Ca2AlGeAs [P21/m]; DFT-r2SCAN; elastic constant C$_{44}$: 28.2 GPa; elastic constant C$_{55}$: 34.4 GPa; elastic constant C$_{66}$: 28.9 GPa; elastic constant C$_{15}$: 2.5 GPa; elastic constant C$_{25}$: -2.1 GPa; elastic constant C$_{35}$: -6.6 GPa
Ga$_{3}$Mg$_{3}$Pd [C2/m]; DFT-r2SCAN; elastic constant C$_{46}$: 3.0 GPa
F$_{8}$MnSrZn$_{2}$ [I-4]; r2SCAN+U; elastic constant C$_{11}$: 122 GPa; elastic constant C$_{12}$: 69.9 GPa; elastic constant C$_{13}$: 56.1 GPa; elastic constant C$_{33}$: 108 GPa; elastic constant C$_{44}$: 16.5 GPa; elastic constant C$_{66}$: 8.1 GPa
BMnO$_{3}$ [P-1]; r2SCAN+U; elastic constant C$_{44}$: 96.4 GPa; elastic constant C$_{55}$: 108 GPa; elastic constant C$_{66}$: 57.6 GPa; elastic constant C$_{14}$: -14.7 GPa; elastic constant C$_{15}$: -15.8 GPa; elastic constant C$_{16}$: -13.8 GPa
Ga$_{2}$IrSr$_{2}$ [C2/m]; DFT-r2SCAN; elastic constant C$_{11}$: 57.7 GPa; elastic constant C$_{12}$: 31.1 GPa; elastic constant C$_{13}$: 28.7 GPa; elastic constant C$_{22}$: 73.7 GPa; elastic constant C$_{23}$: 48.4 GPa; elastic constant C$_{33}$: 91.0 GPa
Li$_{2}$O$_{4}$W(IV); DFT-r2SCAN; elastic constant C$_{44}$: 38.7 GPa; elastic constant C$_{55}$: 22.1 GPa; elastic constant C$_{66}$: 9.9 GPa; elastic constant C$_{15}$: 7.5 GPa; elastic constant C$_{25}$: 1.5 GPa; elastic constant C$_{35}$: -2.0 GPa
LiNb$_{3}$O$_{8}$ [Cm]; DFT-r2SCAN; elastic constant C$_{44}$: 35.6 GPa; elastic constant C$_{55}$: 30.8 GPa; elastic constant C$_{66}$: 40.0 GPa; elastic constant C$_{15}$: -6.2 GPa; elastic constant C$_{25}$: -11.5 GPa; elastic constant C$_{35}$: 7.0 GPa
CrFeMgO$_{4}$ [P4$_{1}$22]; r2SCAN+U; elastic constant C$_{11}$: 315 GPa; elastic constant C$_{12}$: 114 GPa; elastic constant C$_{13}$: 147 GPa; elastic constant C$_{33}$: 280 GPa; elastic constant C$_{44}$: 102 GPa; elastic constant C$_{66}$: 69.4 GPa